First-principles data

The reaction Si-N + H2S → Si-SH + H-N of one molecule with one Si-N bond in amorphous Si40O40N18C10H14 cell representing SiOCN with 11 at.% H (at one 1.74 Å bond picked for a low transition state, with the attacked Si bonded to 1 O, 1 N and 2 C, and the leaving N to 1 H and 2 Si at angles of 113° and 121° to the bond, in the product) was studied in r2SCAN+rVV10 (remark: the glass is a bond-switching model; the attacked bond doesn't fully break), where its distance between the attacked Si and the leaving N equals 1.92 angstrom, its separation between the Si under attack and the incoming molecule's S equals 2.40 angstrom, its interatomic distance between the reacting molecule's S and the migrating H equals 2.39 angstrom and its leaving N–transferred H separation equals 1.03 angstrom.